Calculated properties

Crystal; Symmetry; Case; Theory; Mean outward relaxation of the nearest neighbours around the defect [Å]; Greatest distance moved by any host atom [Å]
tetragonal BaBi₄O₆Br₂; I4/mmm, #139; neutral O vacancy (next to 4 Bi), 26-atom supercell; r2SCAN+D3(BJ); -0.017; 0.296
monoclinic ordered In₀.₇₅Al₀.₂₅N; Pc, #7; neutral N vacancy (site 3 of 4), 32-atom supercell; r2SCAN; 0.009; 0.312
trigonal MgZn₂O₃; P3̄m1, #164; neutral Mg vacancy, 48-atom supercell; r2SCAN; 0.138; 0.171
Hf2VAuC; P4/mmm; neutral V vacancy, 30-atom cell; r2SCAN; -0.036; 0.057